First-principles data

F12 S2 Si1 (Pnnm, #58); r2SCAN+rVV10; ΔH<sub>f</sub>: -2.3 eV/atom
Ge1 In1 Ni3 Si1 (P-6m2, #187), spin-orbit: if heavy; r2SCAN; ρ(300 K) for 8 nm × 8 nm wire (r2SCAN, SOC-corrected where applicable): 13.0 μΩ-cm
Cd2P2Se6 (R-3); rev-vdW-DF2; ΔH<sub>f</sub>: -0.3 eV/atom
B18 Li7 Si2 (Amm2, #38); r2SCAN; reflectance at a wavelength of 58.4 nm from time-dependent density functional theory: 13.6 %; reflectance at a wavelength of 30.4 nm from time-dependent density functional theory: 0.43 %; 1/α at 58.4 nm (TDDFT): 15.1 nm; 1/α at 30.4 nm (TDDFT): 85.8 nm
AgCu3V4O12 (R3); r2SCAN+U; crystallographic density D<sub>x</sub>: 5.92 g/cc; D(E<sub>F</sub>): 0.074 per eV per atom
Sc6Ir12Ga2Al3Sn (P4/mmm); r2SCAN; magnetic moment: 0.0 μB per atom
MnFe3Ga (P21/m), (12-3) surface; r2SCAN; γ<sub>surf</sub>: 2.0 J m⁻²
As2 Be3 Li3 P1 (Cmme, #67); r2SCAN; rigidity modulus: 40 GPa; tensile modulus: 97 GPa